Computed values

[EAM (force field)] Ni in Fm-3m, +2.4% biaxial strain in the (111) plane: ΔE vs. the undeformed cell = 13.56 meV per atom, average in-plane normal stress (+ tensile, − compressive) = 7.724 GPa
[PBEsol] Pt3AlAgO8 in R3m, +2% biaxial strain in the (0001) plane: ΔE vs. the undeformed cell = 8.353 meV per atom, average in-plane normal stress (+ tensile, − compressive) = 5.884 GPa
[MACE-MPA-0 (machine-learned potential)] iridium dioxide, nanosheet, +1% biaxial strain in its plane: ΔE vs. the undeformed cell = 2.598 meV per atom, average in-plane stress (tensile positive) = 1.440 N/m
[PBEsol] wurtzite aluminium phosphide, +2% biaxial strain in the (0001) plane, other dimensions held: ΔE vs. the undeformed cell = 10.39 meV per atom, average in-plane normal stress (+ tensile, − compressive) = 3.928 GPa
[rigid-ion Morse (force field)] TiZrBa2O6 in P4/mmm, +0.75% shear strain between [001] and [100]: ΔE vs. the undeformed cell = 0.245 meV per atom, tangential stress = 0.759 GPa
[PET-OMAD-S (machine-learned potential)] Ba2LaNbO6 in C2/m, -1.2% biaxial strain in the (001) plane: ΔE vs. the undeformed cell = 1.758 meV per atom, average in-plane normal stress (+ tensile, − compressive) = -1.492 GPa
[PBEsol] tetragonal hafnia, -1% biaxial strain in the (001) plane: ΔE vs. the undeformed cell = 4.515 meV per atom, average in-plane normal stress (+ tensile, − compressive) = -6.388 GPa
[PBEsol] ZnHgSeTe in P2, +3% biaxial strain in the (001) plane, other dimensions held: ΔE vs. the undeformed cell = 13.06 meV per atom, average in-plane normal stress (+ tensile, − compressive) = 2.633 GPa